First-principles data

[DFT-PBE] cubic BiNa3Se3 (space group P2_13, no. 198), P = 1 GPa (remark: doubtful): hole effective mass (harmonic mean over directions) = 1.589 m_0
[DFT-PBEsol] rutile-type CaCl2: hole effective mass (harmonic mean over directions) = 2.107 m_0
[vdW-DF2] hexagonal GaLu2O6Sc (space group P-6m2, no. 187): hole effective mass (harmonic mean over directions) = 1.429 m_0
[vdW-DF] Mo2S2SeTe (space group Pm): hole effective mass (harmonic mean over directions) = 3.394 m_0
[GLLB-SC] hexagonal CSn (space group P6_3mc, no. 186): hole effective mass (harmonic mean over directions) = 0.223 m_0
[DFT-r2SCAN] BaHfTi2O7 (space group Imma), at 8 GPa (remark: doubtful: the result may have an error that comes from the set-up or the analysis): hole effective mass (harmonic mean over directions) = 0.710 m_0
[DFT-PBEsol] cubic BaHfS3 (space group Pm-3m, no. 221): hole effective mass (harmonic mean over directions) = 0.550 m_0, G_VRH = 45.60 GPa, Hill Young's modulus EH = 115.7 GPa, relative energy vs. the P4mm polymorph = 0.00 meV/atom, VRH Poisson's ratio = 0.269
[DFT (LDA)] willemite-II Si3N4 (space group I-43d), +2.25% shear strain between [001] and [110] (remark: doubtful): hole effective mass (harmonic mean over directions) = 1.221 m_0